DFT results

amorphous-phase SiO2, reaction Si-O + HBr → Si-Br + H-O of one molecule with one Si-O bond, single reaction site picked for a low TS: breaking bond 1.63 Å, first shell of attacked Si 4 O, first shell of leaving O 2 Si, angle at leaving atom 122° | r2SCAN+rVV10 (remark: this method missed its lab check on reaction energies; a learned potential made the glass) | reaction Gibbs energy at 25 °C and 1 bar partial pressure of each gas: 1.01 eV | reaction Gibbs energy at 400 °C and 1 bar partial pressure of each gas: 1.54 eV | reaction Gibbs energy at 900 °C and 1 bar partial pressure of each gas: 2.21 eV
the reaction SiCl3F* → SiCl2F* + Cl* on Ni-terminated δ-Ni2Si(100) (axes b < a < c) | harmonic transition-state theory on optB88-vdW//rev-vdW-DF2 (remark: the same calculation in rev-vdW-DF2 missed its lab check on barriers) | base-10 logarithm of the forward reaction rate constant in s⁻¹ at 200 °C: 8.4 | base-10 logarithm of the forward reaction rate constant in s⁻¹ at 300 °C: 9.1 | base-10 logarithm of the forward reaction rate constant in s⁻¹ at 400 °C: 9.6 | base-10 logarithm of the per-site reverse rate constant in s⁻¹ at 300 °C and unit coverages: -0.1 | log10 of the reactive sticking probability at 300 °C: -0.3
bare Mo(110), reaction C5H14NSi* + H2 → SiMe3(NMe2) + H* at a full inhibitor layer of (dimethylamino)trimethylsilane (bound by SiMe3(NMe2) → SiC5H14N* + ½ H2; 2.0 per nm²), 1.54 nm² cell, gas at 10 Pa | transition-state theory on r2SCAN+rVV10 (remark: this method missed its lab check on layers' densities and losses) | activation energy for reaction out of the adsorbed state from the Arrhenius equation at 250 °C: 0.21 eV | log₁₀ of the Arrhenius prefactor for the surface reaction starting from the adsorbed state, in s⁻¹, at 250 °C: 12.3 | log10 of the forward rate constant from the adsorbed state (s⁻¹) at 250 °C: 10.3 | log10 of the rate constant of the reverse reaction in s⁻¹ at 250 °C: 7.6 | kB T² d ln k_des/dT for the gaseous product at 250 °C: 0.99 eV | lg(A/s⁻¹), desorption of the gaseous product, T = 250 °C: 18.5
NH3* + I* -> NH2* + HI* step on the Al-terminated θ-CuAl2(001) slab | harmonic transition-state theory on RPBE//rev-vdW-DF2 (remark: the barrier may be too low, as DFT didn't follow the whole path) | base-10 logarithm of the per-site reverse rate constant in s⁻¹ at 300 °C and unit coverages: 9.2